DFT results

formula; case; functional; remark; Zr 3d5/2 core-level binding energy (CLBE, from the surface's pre-adsorption vacuum level, aligned to one measured peak) [eV]
hydroxylated monoclinic ZrO₂(1̄11) surface (4.5 bridging OH/nm²); "Zr atom (in C4H12N2Zr; bonded to 2 N, and to 4 O of the surface) of the adsorbed product of the step O-H* + O-Zr(NMe2)3* → (O)2Zr(NMe2)2* + HNMe2 (earlier: Zr(NMe2)4 binds at O-H and loses NMe2 as HNMe2), adsorbed at an areal density of 0.75/nm²"; HSE06 ΔSCF on r²SCAN+rVV10 geometries; "its lab check passed, but had no case like this; its calibration, in a metal, may not carry over; the product may have lower forms; less sure for a transition metal in a compound"; 185.15